Compound & Symmetry & System & Functional & Result \\
\hline
half-Heusler TiPtGe & #216 & temperature: 300, doping: 20 & scattering in proportion to the density of states in r2SCAN with spin-orbit coupling & Seebeck coefficient α with DOS-proportional scattering at an n-type carrier density of 10²⁰ cm⁻³ and 300 K -109 μV/K; thermopower at p = 10²⁰ cm⁻³ and T = 300 K with a scattering rate proportional to the density of states 150 μV/K \\
HfFeGe & #189 & - & r²SCAN & ΔH$_f$ -0.5 eV atom⁻¹ \\
Y4Mg3Tl & R-3m & (12-38) surface & r²SCAN & specific surface energy 1.1 J m-2 \\
LuCoGa$_5$ & #123 & no spin & r²SCAN & mass density 8.46 g/cm^3; energy of cohesion 3.75 eV atom⁻¹; N(E$_F$) 0.254 per eV per atom \\
SrIBr$_2$ & #12 & - & r2SCAN+rVV10 & mass density 3.75 g/cm^3; formation energy with respect to competing phases 71 meV/atom; energy of cohesion 3.34 eV atom⁻¹ \\
Li2TiN2 & P-3m1 & - & r²SCAN & bulk modulus 136 GPa \\
YMoO$_3$ & #62 & - & r2SCAN+U & maximal altermagnetic spin-splitting energy 0.15 eV; average AM spin splitting 0.019 eV; altermagnetic (AM) stabilisation energy ΔE = min(E$_{non}$-AM) − min(E$_{AM}$) 3.8 meV per magnetic atom \\
Mn$_3$GeN & #140 & transition: Curie & r2SCAN disordered spins & Curie temperature T$_C$ in the mean-field approximation from the spin-disordered state 859 K \\
ullmannite-type PdSbS & - & (100) surface plane & r²SCAN & work function Φ 4.9 eV \\
Rb$_2$TeS$_4$ & #12 & - & AFQMC on cohesion (with the RPA's size correction) & AFQMC cohesive energy 3.01 eV atom⁻¹; correlation fraction of the cohesive energy (E$_{coh}$^corr/E$_{coh}$) 55 % \\
Na$_2$HgGeSe$_4$ & #121 & (110) surface plane & r²SCAN & VBM depth below vacuum 4.7 eV \\
CdIn2GeN4 & I-42m & - & AFQMC on cohesion (against r2SCAN) & AFQMC correction to the cohesive energy 0.12 eV atom⁻¹ \\
Ca$_2$LaPt$_2$ & #148 & - & r²SCAN & mass density 7.67 g/cm^3; formation energy with respect to competing phases 39 meV/atom; energy of cohesion 4.85 eV atom⁻¹; N(E$_F$) 0.64 per eV per atom \\
HfZr$_2$Rh$_3$ & #164 & - & r²SCAN & bulk modulus 177 GPa \\
CaMg$_2$P$_2$ & #164 & - & r2SCAN+rVV10 & V/N 21 Å^3/atom \\
YSc(PO$_4$)$_2$ & #119 & - & HSE06 & calculated minimum direct band gap 6.47 eV \\